Computed values

| Formula | System | Theory | Remark | Result |
|---|---|---|---|---|
| 4H-silicon carbide | pair made of Cl on the C site and Al on the Si site, 4H polytype, charge -2, on the C site with 4 Si at 1.88 to 1.90 Å and the Si site with 4 C at 1.88 to 1.89 Å, atom: Si with 3 C at 1.85 Å and 3 Si at 2.47 to 2.49 Å, 2.6 Å from the defect | PBEsol ΔSCF on r2SCAN geometries | such values missed their lab check; the frozen core may make Si's shifts 10 to 20% too large | core-level Si 2p binding-energy shift (relative to the same site in the perfect crystal) -1.57 eV; core-level Si 2p binding-energy shift (relative to the mean over Si's sites in the perfect crystal) -1.54 eV |
| SiO2 film on (1-100)-oriented 4H-SiC | Si atom (bonded to 4 O at 1.61 to 1.66 Å; 3.1 Å from the defect's centre; 2.0 Å into the amorphous SiO2 from the interface) at a Si dangling bond (backed by three C) (charge -1; 0.2 Å into the 4H-SiC from the interface) in a stack | PBEsol ΔSCF on HSE06 geometries | atoms' shifts narrowly missed their lab check; one small model of the interface; the frozen core made Si's shifts 12% too large in test molecules | core-level Si 2p binding-energy shift (relative to the same atom without the defect) -0.77 eV; initial-state part of the Si 2p shift (relative to the same atom without the defect) -0.53 eV; final-state (screening) part of the Si 2p shift (relative to the same atom without the defect) -0.24 eV |
| Si(001)–Si4O5N2 interface | Si atom (bonded to 1 H at 1.47 Å, 2 O at 1.65 to 1.67 Å and 1 N at 1.78 Å; bonded to the added H; 2.5 Å into the amorphous Si4O5N2 from the interface) at an O vacancy with added H (charge -1; 2.1 Å into the amorphous Si4O5N2 from the interface) in a stack | r2SCAN ΔSCF on HSE06 geometries | atoms' shifts narrowly missed their lab check; one small model of the interface; the frozen core made Si's shifts 12% too large in test molecules; includes this model's interface dipole | core-level Si 2p binding-energy shift (relative to the mean line inside the Si without the defect) 3.15 eV |
| SiO2 on Si(001) | Si atom (bonded to 1 P at 2.29 Å and 3 Si at 2.34 to 2.41 Å; bonded to the added P; 1.9 Å into the Si from the interface) at a Si dangling bond (backed by three Si, a model of the Pb1 centre) with P in place of the Si (charge 0; 0.6 Å into the Si from the interface) in a stack | PBEsol ΔSCF on HSE06 geometries | atoms' shifts narrowly missed their lab check; one small model of the interface; the frozen core made Si's shifts 12% too large in test molecules | core-level Si 2p binding-energy shift (relative to the mean line inside the Si without the defect) 0.26 eV; initial-state part of the Si 2p shift (relative to the mean line inside the Si without the defect) 0.17 eV; final-state (screening) part of the Si 2p shift (relative to the mean line inside the Si without the defect) 0.09 eV |